{"formula": "Sb6O8S", "sg": "R-3, No. 148", "xc": "r2SCAN meta-GGA", "volume [Å3/atom]": 17.4}